Computed values

Ni21Sn2B6 [Fm-3m]
functional: r2SCAN meta-GGA
electrons per atom (filled shells, Ni 3d): 8.8
band centre from the Fermi level (filled shells, Ni 3d): -2.19 eV
electrons per atom (filled shells, Sn 5s): 1.4
band centre from the Fermi level (filled shells, Sn 5s): -8.84 eV
electrons per atom (filled shells, Sn 5p): 3.0
band centre from the Fermi level (filled shells, Sn 5p): -4.56 eV

Zr3RuAl3Si2 [P-62m]
functional: r2SCAN meta-GGA
reflectance (450 nm): 53 %
reflectance (550 nm): 48 %
reflectance (633 nm): 51 %
reflectance (650 nm): 52 %

Bi3TaO7 [C2221]
functional: r2SCAN shifted to the HSE06 gap
refractive index at 589 nm (along a): 2.49
refractive index at 589 nm (along b): 2.52
refractive index at 589 nm (along c): 2.47

CaPdGa2Si [Cmcm]
functional: r2SCAN meta-GGA
volume: 18 Å³/atom

Rb2NaMn3F12 [P-1]
functional: r2SCAN+U
volume: 15 Å³/atom

LaCo2PN [Cmcm]
functional: r2SCAN meta-GGA
permittivity at 633 nm (ε1): 0.61
permittivity at 633 nm (ε2): 13

Ta2Nb [I4/mmm]
functional: r2SCAN meta-GGA
states at the Fermi level per eV per atom of its element (Ta 5d): 1.09
states at the Fermi level per eV per atom of its element (Nb 4d): 1.12

FeSb2F8 [P-1]
functional: r2SCAN+U+rVV10
Neel temperature: 1.7 K
mean field temperature: 3.2 K
Curie Weiss temperature: -2.7 K
magnon bandwidth: 0.54 meV
fastest magnon speed: 0.38 km/s
slowest magnon speed: 0.06 km/s

Sb2OSe2 [C2/m]
functional: r2SCAN+rVV10
electron mass (along a): 0.14 m_e
electron mass (normal to the ab plane): 4.6 m_e
electron mass (along b): 5.1 m_e

Mg3Pd2Sn3 [Cmcm]
functional: r2SCAN meta-GGA
colour CIELAB (L*): 81
colour CIELAB (a*): 2
colour CIELAB (b*): 0.00
colour CIELAB (C*): 2

ScCl5 [P2/m]
functional: r2SCAN+rVV10
formation energy: -1.7 eV/atom

SrZn5 [P6/mmm]
functional: r2SCAN meta-GGA
electrons per atom (filled shells, Zn 3d): 10
band centre from the Fermi level (filled shells, Zn 3d): -7.54 eV

Tl2Sn2Se3 [C2/m]
functional: r2SCAN+rVV10
formation energy: -0.4 eV/atom

Sr3Pd4In4 [Immm]
functional: r2SCAN meta-GGA
nearest neighbours (Pd–In): 2.75 Å
nearest neighbours (Sr–Pd): 3.23 Å

Tl2AgZnBr5 [Cmc21]
functional: r2SCAN+rVV10
band centre from the valence band top (filled shells, Zn 3d): -6.85 eV
electrons per atom (filled shells, Br 4p): 5.5
band centre from the valence band top (filled shells, Br 4p): -2.57 eV

Ta2Co3Ni2 [C2/m]
functional: r2SCAN meta-GGA
resistivity times mean free path along worst axis: 20.7 ×10⁻¹⁶ Ω m²
spin polarisation of current: 26 %

C17H18O3 [P-1]
functional: r2SCAN+rVV10
gap slope with pressure: -71.5 meV/GPa
calculated gap slope with log volume: 0.95 eV
calculated least direct gap slope with log volume: 0.55 eV
hydrostatic bulk modulus: 13.3 GPa

Li2ZnGeS4 [Pna21]
functional: r2SCAN meta-GGA
mean Bader charge (Li): 0.89 e
mean Bader charge (Zn): 0.97 e
mean Bader charge (Ge): 1.47 e
mean Bader charge (S): -1.05 e

Ba2Ag5Zn5 [Amm2]
functional: r2SCAN meta-GGA
states at the Fermi level: 0.48 per eV per atom

NbPd8Cu2 [C2/m]
functional: r2SCAN meta-GGA
reflectance (450 nm): 63 %
reflectance (550 nm): 66 %
reflectance (633 nm): 69 %
reflectance (650 nm): 69 %

TlHgMnCl5 [C2/c]
functional: r2SCAN+U+rVV10
hole mass (at 8° from the normal to the bc plane): 1.2 m_e
hole mass (at 8° from c): 14 m_e
hole mass (along b): 33 m_e

Pb3Sb2Te2S4 [R-3m]
functional: r2SCAN+rVV10
gap slope with pressure: -88.6 meV/GPa
calculated gap slope with log volume: 3.48 eV
calculated least direct gap slope with log volume: 3.48 eV
hydrostatic bulk modulus: 39.2 GPa

CaYPd2 [P4/mmm]
functional: r2SCAN meta-GGA
interband ε2 (3 eV): 5.4
interband ε2 (5 eV): 7.4

NaCuSnO3 [Pnma]
functional: r2SCAN meta-GGA
electrons per atom (filled shells, Cu 3d): 9.6
band centre from the valence band top (filled shells, Cu 3d): -1.46 eV
electrons per atom (filled shells, Sn 5s): 0.7
band centre from the valence band top (filled shells, Sn 5s): -8.06 eV
electrons per atom (filled shells, Sn 5p): 0.9
band centre from the valence band top (filled shells, Sn 5p): -5.51 eV